When neutral Sc on the In site in Sc10In3Te3 in P-62m (supercell size: 32 atoms, reference: pure elements) is calculated with PBEsol, the formation energy is 2.2 eV.
We ran r²SCAN+SOC on the neutral S self-interstitial in PbCd5S6 in Pm (supercell size: 24 atoms, reference: pure elements) (remark: doubtful: it includes the strain energy of another functional's geometry) and found that its formation energy is 2.0 eV.
When neutral Ga on the Sb site in Ca4GaSb in P4/mmm (supercell size: 24 atoms, reference: pure elements) is calculated with SG4 (remark: doubtful: it includes the strain energy of another functional's geometry), the formation energy is 2.2 eV.
When a neutral O vacancy (site 3 of 3) in Sc5CO5 in C2/m (33-atom cell, from the pure elements) is calculated with r2SCAN, the formation energy is 7.1 eV.
We ran r²SCAN+SOC on neutral Ba on the Ca site (next to 4 Ba, 6 Ca and 2 Sr) in Ba3Sr3Ca8 in P-1 (supercell size: 28 atoms, reference: pure elements) (remark: doubtful: it includes the strain energy of another functional's geometry) and found that its formation energy is 0.1 eV.
When a neutral Ta vacancy in Ta2Rh3Ni3 in Pmmm (supercell size: 32 atoms, reference: pure elements) is calculated with PBEsol, the formation energy is 4.1 eV.
When a neutral Sn-on-Pb antisite (site 1 of 4) in Pb4Cd3SnSe8 in Pm (32-atom cell, from the pure elements) is calculated with r2SCAN, the formation energy is 0.6 eV.
We ran PET-OMat-S (machine-learned potential) on a neutral In vacancy (site 6 of 6) in In6N5As in P3m1 (supercell size: 36 atoms, reference: pure elements) and found that its formation energy is 4.6 eV.
We ran MACE-MPA-0 (machine-learned potential) on neutral Zn on the Mg site (site 1 of 2) in Mg2SnZnO4 in Pm (supercell size: 32 atoms, reference: pure elements) and found that its formation energy is 2.4 eV.
We ran PET-OMat-S+D3(BJ) (machine-learned potential) on neutral He in an interstitial position in KAgHfF6 in P312 (supercell size: 27 atoms, reference: pure elements) and found that its formation energy is 0.0 eV.
When a neutral Ni vacancy in WPt2Ni2 in C2/m (supercell size: 30 atoms, reference: pure elements) is calculated with PBEsol, the formation energy is 1.7 eV.
When a neutral Hg vacancy in NaHgSe in C2/m (supercell size: 24 atoms, reference: pure elements) is calculated with r²SCAN+D3(BJ) (remark: doubtful: it includes the strain energy of another functional's geometry), the formation energy is 1.2 eV.
We ran r2SCAN on a neutral Sb interstitial in SrPdSb in P63/mmc (24-atom cell, from the pure elements) (remark: doubtful) and found that its formation energy is 0.9 eV.
We ran r2SCAN on a neutral O vacancy in Ba2ZrFeO6 in I4/mmm (supercell size: 30 atoms, reference: pure elements) and found that its formation energy is 2.1 eV.
We ran r²SCAN+SOC on neutral Pb on the Mg site (site 3 of 3) in Mg3Pb4S3Se4 in R3m (supercell size: 42 atoms, reference: pure elements) (remark: doubtful: it includes the strain energy of another functional's geometry) and found that its formation energy is 1.9 eV.
We ran PBEsol on a neutral Nb vacancy (site 3 of 5) in ordered Ta0.125Nb0.875P in Amm2 (supercell size: 32 atoms, reference: pure elements) and found that its formation energy is 4.8 eV.